One impact of a neutral 25 eV Kr atom on initially bare Si(100), with buckled dimers (p(2×2)), after adding 13.5 F per nm² (incident along the normal, on a line that passes 0.72 Å from F 1.0 Å above the top and 1.81 Å from Si 0.2 Å below the top, slab at 0 K, at the moment of the greatest force on the projectile) was studied in HSE06 on r2SCAN geometries (remark: not checked against measurements; one trajectory, not a mean), where its potential energy with respect to the substrate at rest and the projectile at infinite separation equals 6.51 eV.
Within r2SCAN, one impact of a neutral 15 eV Ar atom on F-bearing amorphous Al₂O₃, rearranged (incident along the surface normal, aim point 0.1 Å from the topmost Al, trajectory 0.84 Å from F (1.3 Å above the top) and 0.10 Å from a top Al, T = 0 K, at peak force on the projectile) (remark: not checked against measurements; one trajectory, not a mean; a learned potential made the glass) is found to have a potential energy with respect to the substrate at rest and the projectile at infinite separation of 4.20 eV.